{"compound": "reaction GeH4(g) + Si2H6(g) → GeH3SiH3(g) + SiH4(g)", "method": "transition-state theory with Eckart tunneling on PW6B95-D3(BJ)//ωB97X-D3(BJ)", "remark": "not checked against measurements", "log10 of the rate constant in cm³ molecule⁻¹ s⁻¹ (100 °C, high-pressure limit)": -52.2, "log10 of the rate constant in cm³ molecule⁻¹ s⁻¹ (200 °C, high-pressure limit)": -43.7, "log10 of the rate constant in cm³ molecule⁻¹ s⁻¹ (300 °C, high-pressure limit)": -38.2, "log10 of the rate constant in cm³ molecule⁻¹ s⁻¹ (400 °C, high-pressure limit)": -34.2}
{"compound": "gas-phase reaction HN(CH3)2 + SiH(NH2)3 → H2 + Si(NH2)3(N(CH3)2)", "system": "second reactant: a molecular model of a hydride on nitride; surface modeled: silicon nitride", "method": "transition-state theory with Eckart tunneling on ωB97M-V//ωB97X-D3(BJ)", "remark": "not checked against measurements", "log10 of the rate constant in cm³ molecule⁻¹ s⁻¹ (100 °C, high-pressure limit)": -30.3, "log10 of the rate constant in cm³ molecule⁻¹ s⁻¹ (200 °C, high-pressure limit)": -27.3, "log10 of the rate constant in cm³ molecule⁻¹ s⁻¹ (300 °C, high-pressure limit)": -25.2, "log10 of the rate constant in cm³ molecule⁻¹ s⁻¹ (400 °C, high-pressure limit)": -23.8}
{"compound": "the gas-phase reaction HN(CH3)2 + Si(NH2)(OSiH3)3 → NH3 + Si(OSiH3)3(N(CH3)2)", "system": "second reactant: a molecular model of an amino group on oxide; surface modeled: silicon oxynitride", "method": "transition-state theory with Eckart tunneling on r2SCAN-D4//ωB97X-D3(BJ)", "remark": "not checked against measurements; part of the path wasn't followed, so the barrier may be higher", "log10 of the rate constant in cm³ molecule⁻¹ s⁻¹ (100 °C, high-pressure limit)": -28.1, "log10 of the rate constant in cm³ molecule⁻¹ s⁻¹ (200 °C, high-pressure limit)": -25.8, "log10 of the rate constant in cm³ molecule⁻¹ s⁻¹ (300 °C, high-pressure limit)": -24.2, "log10 of the rate constant in cm³ molecule⁻¹ s⁻¹ (400 °C, high-pressure limit)": -23.0}
{"compound": "the gas-phase abstraction SiF4 + H → SiF3 + HF", "method": "transition-state theory with Eckart tunneling on r2SCAN-D4//ωB97X-D3(BJ)", "log10 of the rate constant in cm³ molecule⁻¹ s⁻¹ (100 °C, high-pressure limit)": -31.8, "log10 of the rate constant in cm³ molecule⁻¹ s⁻¹ (200 °C, high-pressure limit)": -27.1, "log10 of the rate constant in cm³ molecule⁻¹ s⁻¹ (300 °C, high-pressure limit)": -24.0, "log10 of the rate constant in cm³ molecule⁻¹ s⁻¹ (400 °C, high-pressure limit)": -21.8}
{"compound": "abstraction reaction MoI4 + SiH3 → MoI3 + SiH3I in the gas phase", "method": "transition-state theory with Eckart tunneling on r2SCAN-D4//ωB97X-D3(BJ)", "remark": "not checked against measurements; in ωB97M-V at 300 °C it's limited by collisions, so only an upper bound; overstated, as the saddle lies below the reactants", "log10 of the rate constant in cm³ molecule⁻¹ s⁻¹ (100 °C, high-pressure limit)": -9.5, "log10 of the rate constant in cm³ molecule⁻¹ s⁻¹ (200 °C, high-pressure limit)": -9.9, "log10 of the rate constant in cm³ molecule⁻¹ s⁻¹ (300 °C, high-pressure limit)": -10.4, "log10 of the rate constant in cm³ molecule⁻¹ s⁻¹ (400 °C, high-pressure limit)": -10.8}
{"compound": "the gas-phase ligand exchange SiHCl3 + AlCl3 → SiCl4 + AlHCl2", "method": "transition-state theory with Eckart tunneling on PW6B95-D3(BJ)//ωB97X-D3(BJ)", "remark": "not checked against measurements", "log10 of the rate constant in cm³ molecule⁻¹ s⁻¹ (100 °C, high-pressure limit)": -25.7, "log10 of the rate constant in cm³ molecule⁻¹ s⁻¹ (200 °C, high-pressure limit)": -23.4, "log10 of the rate constant in cm³ molecule⁻¹ s⁻¹ (300 °C, high-pressure limit)": -21.9, "log10 of the rate constant in cm³ molecule⁻¹ s⁻¹ (400 °C, high-pressure limit)": -20.8}
{"compound": "vapor-phase conversion of Ga(CH3)3 and SiH2I2 into Ga(CH3)2I and SiH2ICH3 by exchange of ligands", "method": "transition-state theory with Eckart tunneling on PW6B95-D3(BJ)//ωB97X-D3(BJ)", "remark": "not checked against measurements", "log10 of the rate constant in cm³ molecule⁻¹ s⁻¹ (100 °C, high-pressure limit)": -26.9, "log10 of the rate constant in cm³ molecule⁻¹ s⁻¹ (200 °C, high-pressure limit)": -24.4, "log10 of the rate constant in cm³ molecule⁻¹ s⁻¹ (300 °C, high-pressure limit)": -22.7, "log10 of the rate constant in cm³ molecule⁻¹ s⁻¹ (400 °C, high-pressure limit)": -21.5}
{"compound": "vapor-phase conversion of BCl3 and Zn(C2H5)2 into BCl2CH2CH3 and Zn(C2H5)Cl by exchange of ligands", "method": "transition-state theory with Eckart tunneling on CCSD(T)//ωB97X-D3(BJ)", "remark": "not checked against measurements; its basis overbinds saddles with such heavy atoms, so the barrier is probably too low", "log10 of the rate constant in cm³ molecule⁻¹ s⁻¹ (100 °C, high-pressure limit)": -17.3, "log10 of the rate constant in cm³ molecule⁻¹ s⁻¹ (200 °C, high-pressure limit)": -16.8, "log10 of the rate constant in cm³ molecule⁻¹ s⁻¹ (300 °C, high-pressure limit)": -16.5, "log10 of the rate constant in cm³ molecule⁻¹ s⁻¹ (400 °C, high-pressure limit)": -16.2}
{"compound": "gas-phase abstraction Pt(MeCp)(CH3)3 + NH2 → Pt(cyclo[C(CH2)CHCHCHCH])(CH3)3 + NH3", "method": "transition-state theory with Eckart tunneling on ωB97M-V//ωB97X-D3(BJ)", "remark": "not checked against measurements", "log10 of the rate constant in cm³ molecule⁻¹ s⁻¹ (100 °C, high-pressure limit)": -16.8, "log10 of the rate constant in cm³ molecule⁻¹ s⁻¹ (200 °C, high-pressure limit)": -16.3, "log10 of the rate constant in cm³ molecule⁻¹ s⁻¹ (300 °C, high-pressure limit)": -15.8, "log10 of the rate constant in cm³ molecule⁻¹ s⁻¹ (400 °C, high-pressure limit)": -15.5}
{"compound": "vapor-phase conversion of Rh(CH2CHCH2)3 and Al(CH3)2Cl into Rh(CH2CHCH2)2Cl and Al(CH2CHCH2)(CH3)2 by exchange of ligands", "method": "transition-state theory with Eckart tunneling on PBE0-D3(BJ)//ωB97X-D3(BJ)", "remark": "not checked against measurements; in ωB97M-V at 300 °C it's limited by the products' separation, so only an upper bound", "log10 of the rate constant in cm³ molecule⁻¹ s⁻¹ (100 °C, high-pressure limit)": -23.7, "log10 of the rate constant in cm³ molecule⁻¹ s⁻¹ (200 °C, high-pressure limit)": -20.4, "log10 of the rate constant in cm³ molecule⁻¹ s⁻¹ (300 °C, high-pressure limit)": -18.4, "log10 of the rate constant in cm³ molecule⁻¹ s⁻¹ (400 °C, high-pressure limit)": -17.6}
{"compound": "the gas-phase reaction Si(CH3)3(OCH3) + Si(OH)(NH2)3 → Si(CH3)3(OSi(NH2)3) + CH3OH", "system": "second reactant: a molecular model of a silanol on nitride; surface modeled: silicon nitride", "method": "transition-state theory with Eckart tunneling on PW6B95-D3(BJ)//ωB97X-D3(BJ)", "remark": "not checked against measurements", "log10 of the rate constant in cm³ molecule⁻¹ s⁻¹ (100 °C, high-pressure limit)": -31.9, "log10 of the rate constant in cm³ molecule⁻¹ s⁻¹ (200 °C, high-pressure limit)": -28.8, "log10 of the rate constant in cm³ molecule⁻¹ s⁻¹ (300 °C, high-pressure limit)": -26.7, "log10 of the rate constant in cm³ molecule⁻¹ s⁻¹ (400 °C, high-pressure limit)": -25.2}
{"compound": "reaction TaF5(g) + SiH2Cl2(g) → Ta(SiHCl2)F4(g) + HF(g)", "method": "transition-state theory with Eckart tunneling on PBE0-D3(BJ)//ωB97X-D3(BJ)", "remark": "not checked against measurements", "log10 of the rate constant in cm³ molecule⁻¹ s⁻¹ (100 °C, high-pressure limit)": -37.3, "log10 of the rate constant in cm³ molecule⁻¹ s⁻¹ (200 °C, high-pressure limit)": -32.5, "log10 of the rate constant in cm³ molecule⁻¹ s⁻¹ (300 °C, high-pressure limit)": -29.3, "log10 of the rate constant in cm³ molecule⁻¹ s⁻¹ (400 °C, high-pressure limit)": -27.0}
{"compound": "gas-phase reaction CH3CH2OH + cyclo[OSiH2OSiH2OSiH2] → CH3CH2OSiH2OSiH2OSiH2OH", "system": "second reactant: a molecular model of a siloxane ring of three Si; surface modeled: silica", "method": "transition-state theory with Eckart tunneling on PBE0-D3(BJ)//ωB97X-D3(BJ)", "remark": "not checked against measurements", "log10 of the rate constant in cm³ molecule⁻¹ s⁻¹ (100 °C, high-pressure limit)": -25.3, "log10 of the rate constant in cm³ molecule⁻¹ s⁻¹ (200 °C, high-pressure limit)": -23.0, "log10 of the rate constant in cm³ molecule⁻¹ s⁻¹ (300 °C, high-pressure limit)": -21.5, "log10 of the rate constant in cm³ molecule⁻¹ s⁻¹ (400 °C, high-pressure limit)": -20.4}
{"compound": "gas-phase oxidative addition MoCp2 + Si2H6 → Mo(SiH3)2Cp2", "method": "transition-state theory with Eckart tunneling on r2SCAN-D4//ωB97X-D3(BJ)", "remark": "the same calculation in ωB97M-V missed its lab check on rates; needs a change of spin, so may be far slower; may be far slower at low pressure; a path in another spin may be far faster", "log10 of the rate constant in cm³ molecule⁻¹ s⁻¹ (100 °C, triplet path, high-pressure limit)": -19.9, "log10 of the rate constant in cm³ molecule⁻¹ s⁻¹ (200 °C, triplet path, high-pressure limit)": -18.8, "log10 of the rate constant in cm³ molecule⁻¹ s⁻¹ (300 °C, triplet path, high-pressure limit)": -18.0, "log10 of the rate constant in cm³ molecule⁻¹ s⁻¹ (400 °C, triplet path, high-pressure limit)": -17.4}
{"compound": "the gas-phase oxidative addition Ru(tmm)(CO)2 + CH3CH2I → Ru(C2H5)(tmm)I(CO)2", "system": "tmm: trimethylenemethane", "method": "transition-state theory with Eckart tunneling on ωB97M-V//ωB97X-D3(BJ)", "remark": "this method missed its lab check on rates; may be far slower at low pressure; backside and radical paths weren't searched", "log10 of the rate constant in cm³ molecule⁻¹ s⁻¹ (100 °C, high-pressure limit)": -24.4, "log10 of the rate constant in cm³ molecule⁻¹ s⁻¹ (200 °C, high-pressure limit)": -22.5, "log10 of the rate constant in cm³ molecule⁻¹ s⁻¹ (300 °C, high-pressure limit)": -21.2, "log10 of the rate constant in cm³ molecule⁻¹ s⁻¹ (400 °C, high-pressure limit)": -20.3}
{"compound": "the gas-phase silylation SiH(CH3)3 + SiH4 → CH3SiH(CH3)SiH3 + CH4", "method": "transition-state theory with Eckart tunneling on PW6B95-D3(BJ)//ωB97X-D3(BJ)", "remark": "not checked against measurements", "log10 of the rate constant in cm³ molecule⁻¹ s⁻¹ (100 °C, high-pressure limit)": -55.3, "log10 of the rate constant in cm³ molecule⁻¹ s⁻¹ (200 °C, high-pressure limit)": -46.3, "log10 of the rate constant in cm³ molecule⁻¹ s⁻¹ (300 °C, high-pressure limit)": -40.4, "log10 of the rate constant in cm³ molecule⁻¹ s⁻¹ (400 °C, high-pressure limit)": -36.2}
{"compound": "addition reaction MoO2Cl2 + HI → MoO(OH)Cl2I in the gas phase", "method": "transition-state theory with Eckart tunneling on PBE0-D3(BJ)//ωB97X-D3(BJ)", "remark": "not checked against measurements; may be far slower at low pressure", "log10 of the rate constant in cm³ molecule⁻¹ s⁻¹ (100 °C, high-pressure limit)": -20.6, "log10 of the rate constant in cm³ molecule⁻¹ s⁻¹ (200 °C, high-pressure limit)": -19.2, "log10 of the rate constant in cm³ molecule⁻¹ s⁻¹ (300 °C, high-pressure limit)": -18.2, "log10 of the rate constant in cm³ molecule⁻¹ s⁻¹ (400 °C, high-pressure limit)": -17.4}
{"compound": "gas-phase reaction HfCp2Cl2 + B(OH)(OSiH3)2 → Hf(OB(OSiH3)2)CpCl2 + CpH", "system": "second reactant: a molecular model of boron's hydroxyl; surface modeled: silica", "method": "transition-state theory with Eckart tunneling on r2SCAN-D4//ωB97X-D3(BJ)", "remark": "not checked against measurements; part of the path wasn't followed, so the barrier may be higher", "log10 of the rate constant in cm³ molecule⁻¹ s⁻¹ (100 °C, high-pressure limit)": -23.7, "log10 of the rate constant in cm³ molecule⁻¹ s⁻¹ (200 °C, high-pressure limit)": -22.2, "log10 of the rate constant in cm³ molecule⁻¹ s⁻¹ (300 °C, high-pressure limit)": -21.2, "log10 of the rate constant in cm³ molecule⁻¹ s⁻¹ (400 °C, high-pressure limit)": -20.4}
{"compound": "vapor-phase conversion of Pt(CH3)2(CO)2 and SiH2Cl2 into Pt(CH3)Cl(CO)2 and SiH2ClCH3 by exchange of ligands", "method": "transition-state theory with Eckart tunneling on ωB97M-V//ωB97X-D3(BJ)", "remark": "not checked against measurements; part of the path wasn't followed, so the barrier may be higher", "log10 of the rate constant in cm³ molecule⁻¹ s⁻¹ (100 °C, high-pressure limit)": -39.2, "log10 of the rate constant in cm³ molecule⁻¹ s⁻¹ (200 °C, high-pressure limit)": -34.3, "log10 of the rate constant in cm³ molecule⁻¹ s⁻¹ (300 °C, high-pressure limit)": -31.1, "log10 of the rate constant in cm³ molecule⁻¹ s⁻¹ (400 °C, high-pressure limit)": -28.7}
{"compound": "vapor-phase conversion of TaF5 to Ta(CH3N(CH3)NH)F4 by protonolysis with (CH3)2NNH2 (byproduct HF)", "method": "transition-state theory with Eckart tunneling on CCSD(T)//ωB97X-D3(BJ)", "remark": "the same calculation in ωB97M-V missed its lab check on rates; the pair may be trapped as a complex; its basis overbinds saddles with such heavy atoms, so the barrier is probably too low", "log10 of the rate constant in cm³ molecule⁻¹ s⁻¹ (100 °C, high-pressure limit)": -14.9, "log10 of the rate constant in cm³ molecule⁻¹ s⁻¹ (200 °C, high-pressure limit)": -15.0, "log10 of the rate constant in cm³ molecule⁻¹ s⁻¹ (300 °C, high-pressure limit)": -15.0, "log10 of the rate constant in cm³ molecule⁻¹ s⁻¹ (400 °C, high-pressure limit)": -15.0}
{"compound": "gas-phase reaction of PtCl2(CO) with Si2H6 giving the oxidative-addition product Pt(SiH3)2Cl2(CO)", "method": "transition-state theory with Eckart tunneling on ωB97M-V//ωB97X-D3(BJ)", "remark": "this method missed its lab check on rates; in ωB97M-V at 300 °C it's limited by collisions, so only an upper bound; overstated, as the saddle lies below the reactants; may be far slower at low pressure", "log10 of the rate constant in cm³ molecule⁻¹ s⁻¹ (100 °C, high-pressure limit)": -9.5, "log10 of the rate constant in cm³ molecule⁻¹ s⁻¹ (200 °C, high-pressure limit)": -9.5, "log10 of the rate constant in cm³ molecule⁻¹ s⁻¹ (300 °C, high-pressure limit)": -9.4, "log10 of the rate constant in cm³ molecule⁻¹ s⁻¹ (400 °C, high-pressure limit)": -9.5}
{"compound": "gas-phase reaction of Ru(CH2CHCHCH2)(CO)2 with SiH4 giving the oxidative-addition product RuH(CH2CHCHCH2)(SiH3)(CO)2", "method": "transition-state theory with Eckart tunneling on ωB97M-V//ωB97X-D3(BJ)", "remark": "this method missed its lab check on rates; in ωB97M-V at 300 °C it's limited by collisions, so only an upper bound; a far lower saddle may exist; overstated, as the saddle lies below the reactants; may be far slower at low pressure", "log10 of the rate constant in cm³ molecule⁻¹ s⁻¹ (100 °C, high-pressure limit)": -9.4, "log10 of the rate constant in cm³ molecule⁻¹ s⁻¹ (200 °C, high-pressure limit)": -9.3, "log10 of the rate constant in cm³ molecule⁻¹ s⁻¹ (300 °C, high-pressure limit)": -9.3, "log10 of the rate constant in cm³ molecule⁻¹ s⁻¹ (400 °C, high-pressure limit)": -9.3}
{"compound": "reaction TaCl5(g) + SiHCl3(g) → Ta(SiCl3)Cl4(g) + HCl(g)", "method": "transition-state theory with Eckart tunneling on CCSD(T)//ωB97X-D3(BJ)", "remark": "not checked against measurements; its basis overbinds saddles with such heavy atoms, so the barrier is probably too low", "log10 of the rate constant in cm³ molecule⁻¹ s⁻¹ (100 °C, high-pressure limit)": -36.7, "log10 of the rate constant in cm³ molecule⁻¹ s⁻¹ (200 °C, high-pressure limit)": -32.2, "log10 of the rate constant in cm³ molecule⁻¹ s⁻¹ (300 °C, high-pressure limit)": -29.1, "log10 of the rate constant in cm³ molecule⁻¹ s⁻¹ (400 °C, high-pressure limit)": -27.0}
{"compound": "gas-phase ligand exchange Ir(C2H4)2Cp + AlH3 → IrH(C2H4)2 + AlH2Cp", "method": "transition-state theory with Eckart tunneling on ωB97M-V//ωB97X-D3(BJ)", "remark": "not checked against measurements; one step's saddle wasn't found in DFT", "log10 of the rate constant in cm³ molecule⁻¹ s⁻¹ (100 °C, high-pressure limit)": -22.4, "log10 of the rate constant in cm³ molecule⁻¹ s⁻¹ (200 °C, high-pressure limit)": -19.2, "log10 of the rate constant in cm³ molecule⁻¹ s⁻¹ (300 °C, high-pressure limit)": -17.8, "log10 of the rate constant in cm³ molecule⁻¹ s⁻¹ (400 °C, high-pressure limit)": -17.1}
{"compound": "vapor-phase conversion of IrH(CO)4 and Al(CH3)3 into Ir(CH3)(CO)4 and AlH(CH3)2 by exchange of ligands", "method": "transition-state theory with Eckart tunneling on PW6B95-D3(BJ)//ωB97X-D3(BJ)", "remark": "not checked against measurements", "log10 of the rate constant in cm³ molecule⁻¹ s⁻¹ (100 °C, high-pressure limit)": -38.4, "log10 of the rate constant in cm³ molecule⁻¹ s⁻¹ (200 °C, high-pressure limit)": -33.4, "log10 of the rate constant in cm³ molecule⁻¹ s⁻¹ (300 °C, high-pressure limit)": -30.1, "log10 of the rate constant in cm³ molecule⁻¹ s⁻¹ (400 °C, high-pressure limit)": -27.7}
{"compound": "the gas-phase reaction HfCl4 + SiH3NHSiH3 → Hf(N(SiH3)2)Cl3 + HCl", "system": "second reactant: a molecular model of an imide bridge; surface modeled: silicon nitride", "method": "transition-state theory with Eckart tunneling on ωB97M-V//ωB97X-D3(BJ)", "remark": "not checked against measurements; another of the model's groups binds in the highest saddle, which may lie too low", "log10 of the rate constant in cm³ molecule⁻¹ s⁻¹ (100 °C, high-pressure limit)": -24.1, "log10 of the rate constant in cm³ molecule⁻¹ s⁻¹ (200 °C, high-pressure limit)": -22.2, "log10 of the rate constant in cm³ molecule⁻¹ s⁻¹ (300 °C, high-pressure limit)": -20.9, "log10 of the rate constant in cm³ molecule⁻¹ s⁻¹ (400 °C, high-pressure limit)": -19.9}
{"compound": "gas-phase abstraction Ni(acac)2 + CH3 → Ni(CH3C(O)CHC(CH2)O)(acac) + CH4", "system": "acac: acetylacetonate", "method": "transition-state theory with Eckart tunneling on PW6B95-D3(BJ)//ωB97X-D3(BJ)", "remark": "not checked against measurements; a ground state's spin is unsure", "log10 of the rate constant in cm³ molecule⁻¹ s⁻¹ (100 °C, high-pressure limit)": -16.9, "log10 of the rate constant in cm³ molecule⁻¹ s⁻¹ (200 °C, high-pressure limit)": -16.3, "log10 of the rate constant in cm³ molecule⁻¹ s⁻¹ (300 °C, high-pressure limit)": -15.8, "log10 of the rate constant in cm³ molecule⁻¹ s⁻¹ (400 °C, high-pressure limit)": -15.4}
{"compound": "the gas-phase abstraction Zn(C2H5)2 + H → Zn(C2H4)(C2H5) + H2", "method": "transition-state theory with Eckart tunneling on ωB97M-V//ωB97X-D3(BJ)", "log10 of the rate constant in cm³ molecule⁻¹ s⁻¹ (100 °C, high-pressure limit)": -13.9, "log10 of the rate constant in cm³ molecule⁻¹ s⁻¹ (200 °C, high-pressure limit)": -13.2, "log10 of the rate constant in cm³ molecule⁻¹ s⁻¹ (300 °C, high-pressure limit)": -12.7, "log10 of the rate constant in cm³ molecule⁻¹ s⁻¹ (400 °C, high-pressure limit)": -12.3}
{"compound": "gas-phase protolysis Ru(EtCp)(dmpd) + CH3OH → Ru(CH3O)(dmpd) + EtCpH", "system": "EtCpH: 1-ethylcyclopentadiene, dmpd: 2,4-dimethylpentadienyl", "method": "transition-state theory with Eckart tunneling on PBE0-D3(BJ)//ωB97X-D3(BJ)", "remark": "the same calculation in ωB97M-V missed its lab check on rates", "log10 of the rate constant in cm³ molecule⁻¹ s⁻¹ (100 °C, high-pressure limit)": -36.9, "log10 of the rate constant in cm³ molecule⁻¹ s⁻¹ (200 °C, high-pressure limit)": -31.9, "log10 of the rate constant in cm³ molecule⁻¹ s⁻¹ (300 °C, high-pressure limit)": -28.9, "log10 of the rate constant in cm³ molecule⁻¹ s⁻¹ (400 °C, high-pressure limit)": -26.7}
{"compound": "gas-phase reaction of Co(CO)2(NO) with CH3CH2I giving the oxidative-addition product Co(C2H5)I(CO)2(NO)", "method": "transition-state theory with Eckart tunneling on r2SCAN-D4//ωB97X-D3(BJ)", "remark": "the same calculation in ωB97M-V missed its lab check on rates; spin-contaminated; may be far slower at low pressure; backside and radical paths weren't searched", "log10 of the rate constant in cm³ molecule⁻¹ s⁻¹ (100 °C, high-pressure limit)": -19.5, "log10 of the rate constant in cm³ molecule⁻¹ s⁻¹ (200 °C, high-pressure limit)": -18.6, "log10 of the rate constant in cm³ molecule⁻¹ s⁻¹ (300 °C, high-pressure limit)": -18.0, "log10 of the rate constant in cm³ molecule⁻¹ s⁻¹ (400 °C, high-pressure limit)": -17.5}
{"compound": "the gas-phase protolysis SiH2I2 + HI → SiHI3 + H2", "method": "transition-state theory with Eckart tunneling on r2SCAN-D4//ωB97X-D3(BJ)", "remark": "the same calculation in ωB97M-V missed its lab check on rates", "log10 of the rate constant in cm³ molecule⁻¹ s⁻¹ (100 °C, high-pressure limit)": -32.4, "log10 of the rate constant in cm³ molecule⁻¹ s⁻¹ (200 °C, high-pressure limit)": -28.3, "log10 of the rate constant in cm³ molecule⁻¹ s⁻¹ (300 °C, high-pressure limit)": -25.6, "log10 of the rate constant in cm³ molecule⁻¹ s⁻¹ (400 °C, high-pressure limit)": -23.6}
{"compound": "reaction Pt(CH3)2(CO)2(g) + SiH4(g) → Pt(SiH3)(CH3)(CO)2(g) + CH4(g)", "method": "transition-state theory with Eckart tunneling on PBE0-D3(BJ)//ωB97X-D3(BJ)", "remark": "not checked against measurements", "log10 of the rate constant in cm³ molecule⁻¹ s⁻¹ (100 °C, high-pressure limit)": -25.6, "log10 of the rate constant in cm³ molecule⁻¹ s⁻¹ (200 °C, high-pressure limit)": -23.1, "log10 of the rate constant in cm³ molecule⁻¹ s⁻¹ (300 °C, high-pressure limit)": -21.4, "log10 of the rate constant in cm³ molecule⁻¹ s⁻¹ (400 °C, high-pressure limit)": -20.2}